According to PBEsol+SOC, CrIr5 (space group P-62m, #189) has a density of states within about 0.2 eV of the Fermi energy of 0.853 states/eV per atom.